Relaxed structures from a DFT study of interstitial Ar in Ga7AlAs8 (F-43m)

They can include metastable forms and reference structures, such as a clean host or a free molecule. Learned potentials proposed many of the starting structures, and made any amorphous part.

A periodic cell (Al4ArAs32Ga28), relaxed in r2SCAN:
65
Lattice="0 11.3396 0 -11.3396 0 0 0 0 11.3396" pbc="T T T"
Ga -0.003 0.003 0.005
As -7.151 1.342 1.343
As -4.245 4.257 1.314
As -1.339 7.155 1.34
As -1.419 1.42 1.419
As -9.921 4.247 1.397
As -7.087 7.085 1.423
As -9.918 9.921 1.411
As -4.248 9.924 1.398
Ga -5.77 2.738 2.719
Ga -2.734 5.795 2.737
Ga -11.3 2.822 2.827
Ga -8.542 5.676 2.824
Ga -11.319 8.524 2.838
Ga -5.677 8.545 2.824
Ga -8.525 11.326 2.842
Ga -2.824 11.308 2.825
As -7.196 4.244 4.245
As -1.313 4.255 4.246
As -1.397 9.924 4.249
As -4.25 1.321 4.251
As -9.928 1.392 4.26
Ar -4.263 4.273 4.265
As -9.923 7.103 4.252
As -4.257 7.203 4.259
As -7.105 9.926 4.251
Ga -8.536 2.821 5.676
Ga -11.308 5.678 5.679
Al -5.738 5.731 5.738
Ga -8.51 8.512 5.664
Ga -2.823 8.545 5.679
Al -11.317 11.307 5.668
Ga -5.677 11.313 5.676
Ga -2.719 2.738 5.772
As -7.083 1.419 7.085
As -9.921 4.251 7.102
As -7.125 7.124 7.126
As -1.421 7.084 7.087
As -9.913 9.911 7.09
As -4.252 9.927 7.105
As -1.343 1.342 7.153
As -4.244 4.245 7.198
Ga -8.499 0 8.498
Ga -11.316 2.836 8.52
Ga -5.674 2.821 8.538
Ga -8.513 5.665 8.514
Ga -2.823 5.677 8.544
Ga -11.337 8.497 8.501
Ga -5.663 8.513 8.511
Ga -2.841 11.324 8.526
As -9.92 1.409 9.922
As -4.258 1.391 9.928
As -1.397 4.246 9.92
As -7.101 4.251 9.922
As -9.921 7.082 9.921
As -4.252 7.102 9.925
As -7.09 9.913 9.913
As -1.409 9.921 9.921
Ga -8.52 2.837 11.318
Ga -2.827 2.823 11.301
Al -11.318 5.653 11.317
Ga -5.681 5.678 11.31
Ga -8.5 8.496 11.336
Ga -2.838 8.525 11.319
Al -5.667 11.307 11.317

A periodic cell (Al4ArAs32Ga28), relaxed in r2SCAN:
65
Lattice="0 11.3396 0 -11.3396 0 0 0 0 11.3396" pbc="T T T"
Ga -11.336 0.018 0.018
Ga -8.512 2.815 0.017
Ga -5.652 5.673 0.018
Al -0.019 5.652 0.032
Ga -8.498 8.512 0.026
Ga -2.856 8.497 0.016
Al -5.682 11.326 -0.001
As -7.083 1.415 1.414
As -1.424 1.416 1.416
As -9.925 4.233 1.412
As -4.255 4.246 1.417
As -7.072 7.087 1.415
As -1.438 7.085 1.413
As -9.922 9.938 1.415
As -4.253 9.926 1.416
Ga -8.513 0.023 2.815
Ga -11.333 2.813 2.815
Ga -5.678 2.839 2.837
Ga -8.496 5.656 2.795
Ga -2.858 5.676 2.814
Ga -5.648 8.497 2.815
Ga -0.013 8.512 2.794
Ga -2.831 11.334 2.838
As -9.923 7.086 4.14
As -9.932 1.407 4.24
As -4.255 1.416 4.247
As -1.488 4.182 4.184
As -4.262 7.079 4.239
As -7.018 9.992 4.18
As -7.095 4.25 4.254
As -1.42 9.913 4.251
Ga -0.101 5.571 5.561
Ga -8.402 8.609 5.564
Ga -5.653 0.018 5.676
Al -0.023 0.026 5.659
Ga -8.501 2.795 5.656
Ga -2.856 2.814 5.678
Al -5.643 5.649 5.661
Ga -2.875 8.51 5.656
As -7.07 1.418 7.088
As -1.436 1.415 7.088
As -9.921 4.149 7.086
As -4.254 4.234 7.087
Ar -9.917 7.09 7.08
As -6.973 7.092 7.084
As -1.52 7.09 7.086
As -4.252 9.94 7.087
As -9.919 10.036 7.082
Ga -8.495 0.034 8.514
Ga -2.858 0.024 8.502
Ga -5.646 2.814 8.502
Ga -0.01 2.805 8.51
Ga -2.863 5.659 8.51
Ga -5.634 8.515 8.515
Ga -8.398 5.583 8.602
Ga -0.09 8.616 8.599
As -9.925 1.416 9.938
As -4.262 1.408 9.935
As -1.418 4.251 9.917
As -4.253 7.082 9.938
As -7.091 9.918 9.918
As -7.023 4.187 9.986
As -9.931 7.082 10.032
As -1.485 9.988 9.987
Ga -2.834 2.836 11.331

A periodic cell (Al8ArAs64Ga56), relaxed in r2SCAN:
129
Lattice="-11.3396 0 11.3396 0 11.3396 11.3396 -11.3396 11.3396 0" pbc="T T T"
As -1.415 1.418 1.415
As -4.25 4.252 1.417
As -7.084 7.087 1.415
As -9.918 9.922 1.408
Ga -2.832 0.001 2.832
Ga -8.5 5.67 2.833
Ga -11.316 8.528 2.844
Ga -8.524 11.32 2.844
As -4.251 1.418 4.251
As -7.084 4.255 4.252
As -1.416 4.253 4.25
As -9.91 7.096 4.252
As -4.253 7.086 4.253
As -12.742 9.94 4.251
As -7.092 9.913 4.251
As -9.937 12.745 4.251
Ga -5.669 0.001 5.668
Ga -8.501 2.835 5.667
Ga -11.308 5.678 5.674
Al -5.671 5.673 5.67
Ga -14.161 8.545 5.674
Ga -8.505 8.508 5.674
Al -11.335 11.338 5.674
Ga -5.674 11.312 5.674
Ga -14.171 14.173 5.673
Ga -8.542 14.165 5.672
As -7.085 1.418 7.085
As -9.91 4.255 7.093
As -4.252 4.255 7.084
As -12.762 7.082 7.08
As -7.086 7.09 7.086
As -1.415 7.087 7.084
As -15.588 9.936 7.095
As -9.921 9.924 7.091
As -4.252 9.913 7.092
As -12.751 12.755 7.086
As -7.079 12.767 7.079
As -9.933 15.591 7.094
Ga -11.317 2.847 8.524
Ga -5.667 2.836 8.5
Ga -14.162 5.676 8.543
Ga -8.505 5.678 8.504
Ga -2.833 5.67 8.5
Ga -16.999 8.515 8.513
Ga -11.343 8.5 8.497
Ga -5.674 8.508 8.504
Ga -14.169 11.343 8.506
Ga -8.496 11.346 8.495
Ga -2.843 11.32 8.524
Ga -11.339 14.172 8.507
Ga -5.673 14.165 8.542
Ga -8.512 17.002 8.512
As -9.918 1.411 9.919
As -12.742 4.254 9.936
As -7.093 4.255 9.909
As -15.589 7.097 9.934
As -9.922 7.093 9.921
As -4.252 7.096 9.91
As -18.425 9.919 9.915
As -12.751 9.924 9.921
As -7.091 9.924 9.921
As -1.408 9.921 9.918
As -4.251 12.745 9.937
As -15.592 12.751 9.911
As -9.921 12.752 9.921
As -12.748 15.595 9.91
As -7.095 15.591 9.933
As -9.915 18.429 9.915
Ga -11.339 0.003 11.339
Ga -14.171 2.835 11.338
Ga -8.524 2.847 11.317
Ga -17.007 5.67 11.339
Al -11.336 5.677 11.336
Ga -5.674 5.678 11.308
Ga -19.837 8.502 11.334
Ga -14.169 8.509 11.339
Ga -8.497 8.499 11.343
Ga -2.844 8.527 11.317
Al -16.995 11.316 11.313
Ga -11.345 11.347 11.345
Al -5.675 11.338 11.335
Ga -14.165 14.17 11.305
Ga -8.507 14.172 11.339
Al -11.312 16.999 11.312
As -9.935 4.254 12.742
As -15.591 9.914 12.748
As -4.25 9.94 12.742
As -18.496 12.679 12.676
As -15.589 15.593 12.664
As -9.911 15.595 12.747
As -12.676 18.5 12.676
As -12.752 7.089 12.752
As -7.079 7.082 12.763
As -9.921 9.924 12.751
As -12.762 12.765 12.762
As -7.086 12.755 12.751
Ga -17.122 14.071 14.067
Ga -14.067 17.127 14.068
Ga -11.337 2.835 14.171
Ga -14.171 5.675 14.171
Ga -8.542 5.677 14.162
Ga -17.006 8.503 14.171
Ga -11.339 8.509 14.169
Ga -5.673 8.546 14.161
Ga -14.166 11.308 14.167
Ga -8.506 11.343 14.169
Ga -11.305 14.17 14.165
Ga -5.673 14.173 14.171
As -9.934 7.097 15.589
As -12.747 9.914 15.591
As -7.095 9.936 15.588
As -15.59 12.668 15.59
As -9.912 12.751 15.591
As -18.536 15.591 15.587
Ar -15.61 15.613 15.61
As -12.664 15.594 15.589
As -15.587 18.539 15.588
Ga -11.339 5.67 17.008
Ga -14.172 8.504 17.006
Ga -8.513 8.515 16.999
Al -11.313 11.316 16.995
Ga -14.067 14.072 17.122
Al -17.075 17.078 17.074
As -9.915 9.919 18.425
As -12.676 12.68 18.496
As -15.587 15.591 18.535
As -18.466 18.469 18.466
Ga -11.334 8.502 19.837
Ga -8.499 11.337 19.838

A periodic cell (Al4ArAs32Ga28), relaxed in HSE06:
65
Lattice="0 11.3396 0 -11.3396 0 0 0 0 11.3396" pbc="T T T"
Ga -0.011 0.011 0.01
Ga -8.491 8.488 0.006
As -7.162 1.337 1.337
As -4.251 4.254 1.333
As -1.334 7.166 1.335
As -1.426 1.427 1.428
As -9.92 4.247 1.4
As -7.075 7.075 1.429
As -9.919 9.922 1.399
As -4.248 9.925 1.399
Ga -5.776 2.73 2.72
Ga -2.729 5.79 2.73
Ga -11.309 2.829 2.832
Ga -8.539 5.675 2.826
Ga -11.31 8.529 2.841
Ga -5.673 8.541 2.827
Ga -8.53 11.318 2.845
Ga -2.83 11.313 2.83
As -7.183 4.246 4.243
As -1.398 9.924 4.247
As -4.25 1.338 4.252
As -9.931 1.395 4.255
Ar -4.267 4.274 4.268
As -1.333 4.255 4.252
As -9.921 7.1 4.255
As -4.253 7.185 4.253
As -7.098 9.926 4.253
Ga -8.535 2.824 5.668
Ga -11.31 5.672 5.678
Al -5.739 5.734 5.74
Ga -8.513 8.518 5.663
Ga -2.827 8.541 5.672
Al -11.315 11.305 5.665
Ga -5.672 11.319 5.674
Ga -2.72 2.731 5.778
As -7.077 1.43 7.077
As -9.916 4.25 7.099
As -7.13 7.13 7.13
As -1.429 7.077 7.076
As -9.915 9.915 7.096
As -4.25 9.926 7.099
As -1.335 1.336 7.162
As -4.243 4.245 7.184
Ga -8.488 0.005 8.489
Ga -11.31 2.84 8.526
Ga -5.668 2.823 8.536
Ga -8.52 5.667 8.52
Ga -2.826 5.674 8.54
Ga -5.662 8.518 8.513
Ga -0.003 8.487 8.491
Ga -2.845 11.319 8.531
As -9.919 1.399 9.918
As -4.256 1.395 9.934
As -1.399 4.247 9.922
As -7.099 4.251 9.917
As -9.925 7.089 9.927
As -4.253 7.101 9.921
As -7.095 9.913 9.916
As -1.399 9.92 9.918
Ga -8.525 2.84 11.31
Ga -2.83 2.829 11.309
Al -11.318 5.652 11.319
Ga -5.675 5.672 11.309
Ga -2.841 8.529 11.312
Al -5.666 11.306 11.316

A periodic cell (Al4ArAs32Ga28), relaxed in DD-RSH-CAM:
65
Lattice="0 11.3396 0 -11.3396 0 0 0 0 11.3396" pbc="T T T"
Ga -0.012 0.012 0.011
Ga -8.49 8.487 0.007
As -7.159 1.335 1.335
As -4.25 4.255 1.336
As -1.331 7.163 1.332
As -1.427 1.427 1.429
As -9.921 4.249 1.398
As -7.074 7.074 1.429
As -9.919 9.922 1.398
As -4.249 9.928 1.397
Ga -5.773 2.732 2.721
Ga -2.73 5.789 2.731
Ga -11.31 2.829 2.832
Ga -8.539 5.676 2.827
Ga -11.31 8.528 2.842
Ga -5.674 8.541 2.826
Ga -8.53 11.317 2.846
Ga -2.831 11.315 2.831
As -7.178 4.247 4.244
As -1.397 9.927 4.249
As -4.251 1.342 4.253
As -9.935 1.392 4.259
Ar -4.265 4.273 4.266
As -1.335 4.255 4.252
As -9.922 7.1 4.256
As -4.255 7.181 4.255
As -7.097 9.927 4.253
Ga -8.535 2.824 5.669
Ga -11.31 5.672 5.678
Al -5.738 5.731 5.739
Ga -8.513 8.518 5.662
Ga -2.826 8.541 5.673
Al -11.316 11.304 5.666
Ga -5.672 11.319 5.674
Ga -2.72 2.732 5.775
As -7.076 1.431 7.076
As -9.916 4.251 7.099
As -7.128 7.127 7.128
As -1.43 7.076 7.076
As -9.915 9.917 7.094
As -4.25 9.926 7.099
As -1.333 1.333 7.159
As -4.244 4.246 7.179
Ga -8.487 0.007 8.489
Ga -11.309 2.84 8.526
Ga -5.669 2.823 8.536
Ga -8.52 5.667 8.52
Ga -2.826 5.675 8.54
Ga -5.661 8.517 8.513
Ga -0.004 8.486 8.491
Ga -2.845 11.319 8.532
As -9.919 1.398 9.918
As -4.259 1.392 9.937
As -1.397 4.25 9.923
As -7.098 4.252 9.917
As -9.928 7.087 9.93
As -4.254 7.101 9.922
As -7.093 9.915 9.916
As -1.398 9.92 9.918
Ga -8.525 2.84 11.309
Ga -2.83 2.829 11.311
Al -11.318 5.65 11.32
Ga -5.675 5.672 11.31
Ga -2.841 8.529 11.311
Al -5.667 11.304 11.317
